First-principles data

A Cu-for-Ga substitution paired with a B-for-Ga substitution in ZB GaAs (q = -2) was studied in DFT-r2SCAN, where its As Bader charge (one atom, 1.2 Å from the defect center) equals -0.45 e, its q_Bader(As) averaged over 2 atoms 2.9 Å from the defect center equals -0.54 e, its q_Bader(As) averaged over 2 atoms 3.1 Å from the defect center equals -0.58 e, its q_Bader(Ga) averaged over 2 atoms 3.3 Å from the defect center equals 0.65 e, its q_Bader(Ga) averaged over 2 atoms 3.4 Å from the defect center equals 0.65 e and its As Bader charge (one atom, 3.9 Å from the defect center) equals -0.54 e.